ScAsS2 (space group C2/c) was studied in HSE06 hybrid DFT, where its density of states within about 0.2 eV of the Fermi level equals 0.231 states/eV per atom.

ZrPb2 (space group Cmcm) was studied in DFT-LDA, where its density of states within about 0.2 eV of the Fermi level equals 0.393 states/eV per atom.

Within LDA (VWN), Ta2Ge (space group I4/mmm) is found to have a density of states within about 0.2 eV of the Fermi level of 0.502 states/eV per atom and a mean Fermi velocity of 5.244 10⁵ m/s.

Within DFT-LDA, HfSi (hafnium monosilicide) (space group P6_3/mmc) is found to have a density of states within about 0.2 eV of the Fermi level of 0.164 states/eV per atom and an energy relative to the Pnma structure of 773.4 meV/atom.

MgZr2Rh (space group P4mm) was studied in LAK, where its density of states within about 0.2 eV of the Fermi level equals 0.439 states/eV per atom and its mean Fermi velocity equals 4.290 10⁵ m/s.

Within DFT (PBEsol), Ta5W (space group P-3m1) (at 4 GPa) is found to have a density of states within about 0.2 eV of the Fermi level of 1.090 states/eV per atom.

Within r2SCAN+SOC, InCu2Bi (space group Pmmn) is found to have a density of states within about 0.2 eV of the Fermi level of 0.338 states/eV per atom.

L12 Ni3Ge (space group Pm-3m) was studied in DFT-LDA, where its density of states within about 0.2 eV of the Fermi level equals 0.556 states/eV per atom and its mean Fermi velocity equals 1.489 10⁵ m/s.

Within optB88-vdW, LaRhPt (space group Imma) is found to have a density of states within about 0.2 eV of the Fermi level of 0.693 states/eV per atom.

B11 TiAu (space group P4/nmm) (+0.8% uniaxial strain along [001]) was studied in DFT (PBEsol), where its density of states within about 0.2 eV of the Fermi level equals 0.521 states/eV per atom, its mean Fermi velocity equals 4.269 10⁵ m/s, its energy relative to the unstrained cell equals 0.430 meV/atom and its uniaxial stress, positive in tension equals 1.024 GPa.

Within WC, Ga2O (digallium monoxide) (space group P6_3mc) is found to have a density of states within about 0.2 eV of the Fermi level of 0.135 states/eV per atom.

HgMn3S2Te2 (space group R3m) was studied in DFT-LDA (remark: not the ground state), where its density of states within about 0.2 eV of the Fermi level equals 0.443 states/eV per atom, its spin polarisation near the Fermi level equals -54.08 % and its largest spin moment on one atom equals 4.715 μB.

La3FeGe (space group P4mm) was studied in AM05, where its density of states within about 0.2 eV of the Fermi level equals 0.510 states/eV per atom.

Within HSE06 hybrid DFT, PdSe2F (space group C222_1) (+3% axial strain along [100] at fixed cross-section) is found to have a density of states within about 0.2 eV of the Fermi level of 0.332 states/eV per atom, an energy relative to the unstrained cell of 3.734 meV/atom and a uniaxial stress, positive in tension of 2.066 GPa.

Within HISS, CaIr2SiP (space group I4mm) is found to have a density of states within about 0.2 eV of the Fermi level of 0.176 states/eV per atom.

Within HISS, LuIr (space group P6_3/mmc) (remark: doubtful: it relaxed to a cell whose proportions differ from the given one's by over 8%) is found to have a density of states within about 0.2 eV of the Fermi level of 0.374 states/eV per atom and a mean Fermi velocity of 4.382 10⁵ m/s.

Within DFT (PBEsol), ordered Sn0.5Ge0.5 (space group Pmma) is found to have a density of states within about 0.2 eV of the Fermi level of 0.099 states/eV per atom.

Within MS2, BaPtP2 (space group P2/m) is found to have a density of states within about 0.2 eV of the Fermi level of 0.084 states/eV per atom.

V3S3SeTe2 (space group Cm) (in the unit cell of Mo3S3SeTe2) was studied in rVV10, where its density of states within about 0.2 eV of the Fermi level equals 0.444 states/eV per atom, its spin polarisation near the Fermi level equals -44.04 % and its largest spin moment on one atom equals 0.777 μB.

Ni2AuGa (space group P4/mmm) (under biaxial strain of -1.2% in the (001) plane) was studied in r2SCAN+rVV10, where its density of states within about 0.2 eV of the Fermi level equals 0.467 states/eV per atom, its mean Fermi velocity equals 2.071 10⁵ m/s, its energy relative to the unstrained cell equals 2.360 meV/atom and its mean in-plane stress, positive in tension equals -2.411 GPa.

Within DFT (PBEsol), L12 CrPd3 (strained +4.5% in shear between [110] and [001]) (remark: not the ground state) is found to have a density of states within about 0.2 eV of the Fermi level of 1.307 states/eV per atom, a mean Fermi velocity of 2.558 10⁵ m/s, a spin polarisation near the Fermi level of 57.71 %, a largest spin moment on one atom of 2.687 μB, an energy relative to the unstrained cell of 10.61 meV/atom and a shear stress of 5.331 GPa.

Within HSE06 hybrid DFT, TaPdSi (space group P-62m) is found to have a density of states within about 0.2 eV of the Fermi level of 0.634 states/eV per atom.

Within GAM, Y2AgSn (space group P4/mmm) (remark: doubtful: it relaxed to a cell whose proportions differ from the given one's by over 8%) is found to have a density of states within about 0.2 eV of the Fermi level of 0.873 states/eV per atom, a mean Fermi velocity of 3.009 10⁵ m/s, a Drude plasma energy (mean over directions) of 3.346 eV, a Drude plasma energy (in the basal plane) of 3.491 eV, a Drude plasma energy (along c) of 3.036 eV and a resistivity times mean free path, ρλ (mean over directions) of 18.08 10⁻¹⁶ Ω m².

NiIn2 (space group Fm-3m) (+1% biaxial strain in the (001) plane) was studied in LDA (VWN), where its density of states within about 0.2 eV of the Fermi level equals 0.451 states/eV per atom and its mean Fermi velocity equals 9.519 10⁵ m/s.